Formula  Symmetry  Case  Functional  Remark  Ionization energy [eV]
(110) KBi2CuS4 surface  Cmc2_1  outermost layer S, subsurface K, from the bulk band edges  DFT-HSE06  -  5.16
(11-1) ZrSi2O6 surface  C2/c  outermost layer O, subsurface Si, from the bulk band edges  DFT-HSE06  -  9.46
Li2O  Pnma  (101) surface, ending in Li2O over Li, from the bulk band edges  DFT-r2SCAN  The electron affinity lies outside the usual range, so it may be wrong  2.65
Si2(CN2)N2  Aea2  (100) surface, ending in N over Si, from the bulk band edges  DFT-HSE06  -  7.68
C9H7BrCuN3O2  P-1  (103) surface, ending in 2 H (out of C3H2) over O (out of O2NH), C2NHBr (out of C3N2HBr), half a plane of C, CN (out of C3N2HBr), ONH (out of O2NH), 3 C (out of C3H2) and CuH, from the bulk band edges  r2SCAN+rVV10  -  4.90
(001) BaMoO3 surface  Cm  outermost layer 3 O, subsurface Ba, from the bulk band edges  r2SCAN+U  -  3.77
LaCuMgS3  P21/m  (100) surface, ending in S over Mg, from the bulk band edges  DFT-HSE06  -  6.09
Fe2Se3S  Pm  (001) surface, ending in Se over Fe and S, from the bulk band edges  DFT-r2SCAN  -  5.08
SrCoF5  C2/c  (110) surface, ending in F over F and F, from the bulk band edges  r2SCAN+U  -  10.41
(110) chalcopyrite zinc germanium arsenide surface  I-42d  outermost layer ZnGeAs2, subsurface ZnGeAs2, from the bulk band edges  DFT-r2SCAN  -  5.03
(21-30) BaSn3O4 surface  P-62c  outermost layer Sn (out of Sn2O2), subsurface Sn and BaO, from the bulk band edges  DFT-HSE06  -  4.61
(20-1) Cu2MgIn2S5 surface  Cm  outermost layer half a layer of Cu, subsurface S and In, from the bulk band edges  DFT-r2SCAN  -  4.47
(101) RbK2PdF5 surface  P4/mbm  outermost layer F (out of RbPdF), subsurface F, K, K and F, from the bulk band edges  DFT-r2SCAN  -  6.48
(111) SrPdO3 surface  C222_1  outermost layer SrO2, subsurface Pd, from the bulk band edges  DFT-HSE06  -  6.32
(010) Ba2Al2S5 surface  C2/c  outermost layer S, subsurface 2 S, from the bulk band edges  r2SCAN+rVV10  -  5.97
(110) Ba3Ca2Si2N6 surface  C2/c  outermost layer N, subsurface Ba, from the bulk band edges  DFT-r2SCAN  -  2.18
(010) CoNbO4 surface  C2/m  outermost layer CoNbO4, subsurface CoNbO4, from the bulk band edges  r2SCAN+U  -  6.83
(0001) Ge2TeSe surface  R-3m  outermost layer half a layer of Ge, subsurface Te, from the bulk band edges  DFT-r2SCAN  -  4.23
SmBr3  Cmcm  (001) surface, ending in Br over SmBr, from the bulk band edges  DFT-HSE06  4f levels left out  7.75
(0001) ZnFeIrO6 surface  P-31c  outermost layer half a layer of Zn, subsurface 3 O, from the bulk band edges  DFT-r2SCAN  -  6.39
lithium peroxide (Li2O2)  C2/m  (110) facet, outermost layer Li, subsurface O, from the bulk band edges  DFT-HSE06  -  5.40
strontium thiogallate (SrGa2S4)  Cccm  (010) facet, outermost layer half a layer of Sr, subsurface S, from the bulk band edges  DFT-r2SCAN  -  4.60
Sr2AgAuO4  C2/m  (110) surface, ending in half a plane of SrAg over O, from the bulk band edges  DFT-HSE06  -  3.04
(100) Cs2Zn(N3)4 surface  Pca2_1  outermost layer Cs, subsurface 3 N, from the bulk band edges  DFT-HSE06  -  5.19